Simulation summary

- rhombohedral CrNb2TiN4 (R3m, No. 160): PBEsol+DMFT largest persistent d-electron local moment in the paramagnet 2.035 μB, largest unscreened (instantaneous) d-shell local moment 2.521 μB
- monoclinic Au4PtCr3 (P2/m, No. 10), uniaxially strained by -1.2% along [100]: PBEsol+DMFT largest persistent d-electron local moment in the paramagnet 4.327 μB, largest unscreened (instantaneous) d-shell local moment 4.412 μB